| crystal | space group | method | remark | energy relative to the P63/mmc structure [meV/atom] |
|---|---|---|---|---|
| delafossite silver aluminate | R3̄m, no. 166 | WC | doubtful: it includes the strain energy of another functional's geometry | 0.01 |
| MgCN2 | Pnma | SCAN | doubtful: it includes the strain energy of another functional's geometry | 30.21 |
| HfZrN₂ | P4/mmm, no. 123 | RPA@r2SCAN | - | 60.39 |
| MgO (magnesium oxide) | F4̄3m, no. 216 | rigid-ion Morse (force field) | - | 64.26 |